* Ti2PdCu2Zn2 (R-3m): r2SCAN Ti 3d partial density of states at the Fermi level per eV per Ti atom 0.66, Pd 4d partial density of states at the Fermi level per eV per Pd atom 0.17, Cu 3d partial density of states at the Fermi level per eV per Cu atom 0.074, Zn 3d partial density of states at the Fermi level per eV per Zn atom 0.007
* CuNiRhF<sub>6</sub> (P4<sub>2</sub>nm): r²SCAN+U Cu 3d orbital occupancy per atom 9.5, band center ε_3d − E<sub>VBM</sub> of occupied Cu states -1.19 eV, Ni 3d orbital occupancy per atom 8.2, band center ε_3d − E<sub>VBM</sub> of occupied Ni states -4.83 eV, Rh 4d orbital occupancy per atom 7.3, band center ε_4d − E<sub>VBM</sub> of occupied Rh states -2.87 eV